Formula	System	Theory	Length of the newly formed Si-O bond in the product [Å]	Length of the newly formed O-H bond in the product [Å]
hydroxylated α-cristobalite SiO2(101) with 4.9 single silanols per nm²	etch step (*O)2Si(OH)2 + H3PO4(g) → (*O)Si(OH)2(OPO(OH)2) + *OH (H3PO4 breaking the Si-O back bond; once the site has reacted with 1 H2O), 1.63 nm² supercell	r2SCAN+rVV10	1.64	0.99